wurtzite aluminium nitride (No. 186), substitutional Sb impurity at the N site, charge +2, spin 1, about Cs symmetry, nucleus: N with 4 Al at 1.87 to 1.91 Å, 2.99 Å from the atom with the most spin, mean of 2 alike / HSE06 / isotropic hyperfine parameter A_iso of ¹⁴N: 9.31 MHz / axial part b of the ¹⁴N hyperfine interaction (A∥ = a_iso + 2b): 3.07 MHz / quadrupolar coupling constant C_Q for nitrogen-14: -0.40 MHz / nuclear quadrupole coupling asymmetry η: 0.24 / net unpaired spin inside the atomic Voronoi polyhedron: 0.119 electrons / s-orbital spin population in the atom's PAW sphere: 0.008 electrons